Q: What does LAK on r2SCAN geometries give for an O atom (bonded to 2 In and 1 Ga; 3.66 Å from the defect) at an O vacancy (charge +2; the missing O was bonded to 1 In, 1 Ga and 1 Zn; nearest metals Zn at 2.0 Å, In at 2.3 Å, Ga at 2.5 Å, Zn at 3.1 Å and In at 3.3 Å) in amorphous phase of InGaZnO4 (270 K/ps quench) (remark: such values missed their lab check; a learned potential made the glass)?
A: The C_Q (e²qQ/h) of ¹⁷O is 5.34 MHz.

Task: estimate the ωB97M(2) with measured sublimation enthalpies result for the reaction Mo(N(CH3)2)4(g) + 2 NH3(g) → Mo(s) + 2 CH3NCH2(g) + 4 CH3NH2(g) (remark: the same calculation in ωB97M-V missed its lab check).
Answer: 298 K reaction enthalpy 0.58 eV

Q: What does transition-state theory with Eckart tunneling on ωB97M-V//ωB97X-D3(BJ) give for gas-phase ligand exchange between NbF5 and Si2H6 to form NbHF4 and SiH3SiH2F (remark: not checked against measurements)?
A: The log10 of the bimolecular rate constant in cm³/(molecule·s) at 100 °C (high-pressure limit) is -24.4, the log10 of the bimolecular rate constant in cm³/(molecule·s) at 200 °C (high-pressure limit) is -22.2, the log10 of the bimolecular rate constant in cm³/(molecule·s) at 300 °C (high-pressure limit) is -20.7 and the log10 of the bimolecular rate constant in cm³/(molecule·s) at 400 °C (high-pressure limit) is -19.7.

Q: What does r2SCAN+rVV10//rev-vdW-DF2 give for the reaction cyclo[C(CH2CH3)CH2CH2CHCH]* → EtCpH* + H* on Co(0001) (EtCpH: 1-ethylcyclopentadiene) (remark: not checked against measurements)?
A: The ΔE of reaction with adsorbates at infinite separation is -0.43 eV.

Task: estimate the HSE06 on r2SCAN geometries result for the 12 In atoms in amorphous InGaO_x (In/Ga = 1/5) (quenched structure 1, no defects) (remark: such values missed their lab check, which had only other elements; a learned potential made the glass).
Answer: average magnitude of the ¹¹⁵In quadrupole coupling constant C_Q over all In atoms 254 MHz, mean absolute value of C_Q (e²qQ/h) for ¹¹⁵In in the 6 InO5 polyhedra 275 MHz and mean absolute value of C_Q (e²qQ/h) for ¹¹⁵In in the 6 InO6 polyhedra 233 MHz

Task: estimate the PBEsol + Boltzmann transport with a constant mean free path result for hexagonal LiB (P63/mmc, No. 194) (structure optimized with r2SCAN) (remark: the same calculation in r2SCAN missed its lab check; the lattice has imaginary phonons at 295 K in one or more functionals; the mean Hall coefficient's sign depends on the scattering that is assumed; so anisotropic that a polycrystal's value can lie far from the mean).
Answer: low-field ordinary Hall constant at 295 K for a field applied along the a direction (positive if hole-like) -5.71 ×10⁻¹⁰ m³/C, ordinary Hall coefficient R0 in the low-field limit (T = 295 K, H ∥ c, negative for electrons) -0.229 ×10⁻¹⁰ m³/C and ordinary RH at 295 K (low-field limit, directional average, negative if electron-like) -3.88 ×10⁻¹⁰ m³/C

Task: estimate the transition-state theory on r2SCAN+rVV10 with rev-vdW-DF2's prefactor result for F/θ-TaN(0001) (single adatom, clean Ta-terminated surface) (remark: this method missed its lab check on barriers; the slab's magnetism may be an artefact).
Answer: per-path rate constant for hopping in the lowest-barrier direction at 25 °C 370 s⁻¹, per-path rate constant for hopping in the lowest-barrier direction at 100 °C 42000 s⁻¹, per-path rate constant for hopping in the lowest-barrier direction at 250 °C 9.2e+06 s⁻¹ and per-path rate constant for hopping in the lowest-barrier direction at 400 °C 1.8e+08 s⁻¹

Task: estimate the r2SCAN+rVV10//rev-vdW-DF2 result for the Nb(N(CH3)2)4 surface species on the Si-terminated (10-12) face of NbSi2 (remark: the same calculation in rev-vdW-DF2 missed its lab check).
Answer: reaction energy to form it from solid niobium and gaseous CH4, NH3 and H2 5.67 eV

Q: What does GGA-PBEsol give for Al-Ti divacancy in Al3Ti (I4/mmm) (D022 structure) (remark: the same calculation in r2SCAN missed its lab check on diffusion in compounds)?
A: The migration barrier perpendicular to the c axis is 1.33 eV and the Q⊥c (formation plus migration), stoichiometric crystal at 300 °C is 4.81 eV.

Task: estimate the rev-vdW-DF2 result for CH3CH2C(O)CHCHCHCH adsorbed on the Rh(111) surface.
Answer: shortest C–Rh bond length between adsorbate and surface 2.04 angstrom, shortest O–Rh bond length between adsorbate and surface 2.20 angstrom, max. C-C bond length (adsorbate) 1.54 angstrom and intramolecular C–O bond length of the adsorbed species 1.35 angstrom

Q: What does ωB97M-V//r2SCAN+rVV10 give for the reaction Sc* + Hhfac(g) → Sc(hfac)* + H* (on O) at a top Sc atom (originally bonded to 5 O) on (111)-oriented bixbyite Sc2O3 with a clean surface (surface area of 1.67 nm² per cell) (remark: not checked against measurements; a state may be metastable)?
A: The ligand uptake energy (negative = exothermic) is -2.94 eV.

Task: estimate the r2SCAN+rVV10 result for indium cluster (n = 5) on a bare TiN(100) substrate (lowest-energy geometry found, no chemical reaction with the support) (remark: this method missed its lab check; a larger cell may hold a lower, longer shape).
Answer: cluster binding energy per atom vs. separated adatoms on the surface (positive = bound) 0.59 eV, E_(N−1) + E1 − EN (adsorbed clusters and isolated adatom) 0.44 eV, mean adsorption energy per atom relative to free atoms (positive = exothermic) 2.51 eV and dissociation energy into adsorbed 3-atom and 2-atom clusters 0.67 eV

Task: estimate the r2SCAN meta-GGA result for h-BN-like AlN with 8.33% La substitution on the cation sublattice, layers constrained to be planar (Al44La4N48 SQS supercell, one configuration, coherent with wurtzite (0001) at +3% biaxial strain) (remark: not checked against measurements).
Answer: ΔE relative to the wurtzite film 269.8 meV per formula unit

Q: What does ωB97M-V/SMD//B3LYP-D4 give for the aqueous cleavage of the Si-N bond of SiH-NH at a corner of the cage Si4(NH)6, whose other corners bear H (a cluster model of silicon nitride) by HF (3 further explicit waters, etchant at 1 mol/L, associative path) (remark: this method missed its lab check; in ωB97M-V/SMD it lies below a neighboring minimum, so is no barrier from that side)?
A: The free energy of the second transition state (Si–N bond breaking) relative to the isolated reactants at 25 °C is -54.3 kJ/mol.

Task: estimate the harmonic transition-state theory on rev-vdW-DF2 result for the surface reaction H2O* + Cl* → HCl* + OH* on the Si-terminated (112) surface of tetragonal MoSi2 (remark: this method missed its lab check on barriers; a lower minimum lies just before the saddle).
Answer: lg(kf/s⁻¹) at 200 °C, site-normalised, unit coverages 10.4, lg(kf/s⁻¹) at 300 °C, site-normalised, unit coverages 10.6 and lg(kf/s⁻¹) at 400 °C, site-normalised, unit coverages 10.8

Q: What does HSE06 hybrid DFT give for a H interstitial in A-type La2O3 (total magnetization (μB): 1 for q = 0, 0 for q = -1, metastable minimum for q = 0) (remark: one charge is never the lowest (negative U); such values missed their lab check)?
A: The Franck–Condon shift dFC in charge state 0, from the geometry of charge state -1 is 1.15 eV, the Huang–Rhys factor S for relaxation in charge state 0 from the geometry of charge state -1 is 38, the ħω_eff, charge state q = 0, along the 0/-1 configuration coordinate is 25 meV, the Franck–Condon shift dFC in charge state -1, from the geometry of charge state 0 is 1.28 eV, the Huang–Rhys factor S for relaxation in charge state -1 from the geometry of charge state 0 is 41 and the ħω_eff, charge state q = -1, along the 0/-1 configuration coordinate is 27 meV.

Task: estimate the PBEsol (partly with r2SCAN force constants) + T-matrix and Boltzmann transport result for a Mg interstitial in diamond cubic Si (net charge +2 per defect, number density 1 x 10^20/cm^3, scattering by free charge carriers excluded) (remark: the same calculation in r2SCAN missed its lab check on dopants that give free carriers).
Answer: mode-averaged phonon-defect scattering rate at 1 THz with only the interatomic force constants (IFCs) perturbed 0.018 ns⁻¹, mode-averaged phonon-defect scattering rate at 1.5 THz with only the interatomic force constants (IFCs) perturbed 0.11 ns⁻¹, mode-averaged phonon-defect scattering rate at 2 THz with only the interatomic force constants (IFCs) perturbed 0.42 ns⁻¹, mode-averaged phonon-defect scattering rate at 3 THz with only the interatomic force constants (IFCs) perturbed 11 ns⁻¹, mode-averaged phonon-defect scattering rate at 4 THz with only the interatomic force constants (IFCs) perturbed 53 ns⁻¹ and mode-averaged phonon-defect scattering rate at 6 THz with only the interatomic force constants (IFCs) perturbed 130 ns⁻¹

Task: estimate the r2SCAN+rVV10 result for the reaction NH3(g) → NH2* + H* (dissociative adsorption; NH2 goes to the Si atom and H to the Ge atom) at the two atoms of one dimer (bare Si and bare Ge) on clean Si(001) 2×1 (A = 2.36 nm² per surface cell).
Answer: difference in zero-point energy between the transition state and the adsorbed state -0.21 eV, zero-point correction to ETS, with the separated reactants as the zero of energy -0.06 eV, change in zero-point energy on adsorption, before reaction 0.15 eV and change in zero-point energy from the separated reactants to the product -0.01 eV

Q: What does harmonic transition-state theory on r2SCAN+rVV10//rev-vdW-DF2 give for C2H2(ads) → 2 CH(ads) on Ir(111) with 16.5 preadsorbed Si atoms per nm² (in-plane cell area 1.03 nm²) (remark: the same calculation in rev-vdW-DF2 missed its lab check on clean surfaces' barriers; the surface itself rearranges; the layer has a lower arrangement that the search missed; the layer is metastable)?
A: The log10 k_fwd (s⁻¹) at 200 °C is -6.6, the log10 k_fwd (s⁻¹) at 300 °C is -3.1 and the log10 k_fwd (s⁻¹) at 400 °C is -0.6.

Task: estimate the r2SCAN with semicore states result for an In atom (bonded to 6 O at 2.12 to 2.30 Å) in amorphous multicomponent oxide with In, Ga and Zn cations in a mole ratio of 3:1:2 (quenched structure 4, no defects) (remark: such values missed their lab check, which had only other elements; a learned potential made the glass).
Answer: ¹¹⁵In quadrupolar coupling constant C_Q -88 MHz

Task: estimate the CCSD(T)//ωB97X-D3(BJ) result for gaseous SnMe2I (name: iododimethyltin) (remark: not checked against measurements; probably a little low, as the bonds to iodine come out too short).
Answer: EA_v 1.74 eV and vertical photodetachment energy of the anion 2.88 eV

Task: estimate the rev-vdW-DF2//r2SCAN+rVV10 result for the reaction O-H* + GeH4 → O-GeH3* + H2 on amorphous SiO2 after drying, with exposed, strained Si and a free OH coverage of 1.4 per nm² (A = 1.45 nm² per cell) (remark: not checked against measurements; one patch of a glass that a learned potential made; the slab has a lower form).
Answer: reaction energy before product desorption, relative to the separated reactants -0.35 eV, overall reaction energy, separated reactants to separated products -0.31 eV and by-product desorption energy 0.04 eV

Q: What does ωB97X-D3(BJ) give for gaseous SF2Cl⁻ (singlet, anion of: chlorodifluorosulfur)?
A: The net atomic charge of sulfur in the Hirshfeld scheme is 0.03 e, the minimum Hirshfeld atomic charge q(F) is -0.30 e, the most positive Hirshfeld charge on a single F atom is -0.17 e and the net atomic charge of chlorine in the Hirshfeld scheme is -0.57 e.

Task: estimate the DD-r2SCAN + one-dimensional multiphonon theory with HSE06 coupling result for a Pd-for-Hf substitution in monoclinic HfO2 (P21/c, No. 14) (total magnetization (μB): 1 for q = -1, 0 for q = -2, metastable minimum for q = -1) (remark: a lower electronic state was found; the carrier changes its orbital on the way; the host also self-traps holes; from an extrapolated curve; other routes probably dominate; near or past the s-wave limit, so it only shows fast capture; depends on where the coupling is taken; such values missed their lab check badly, and real capture can be far faster).
Answer: direct MPE hole capture cross section at 300 K (initial charge -2) 2.1e-17 cm²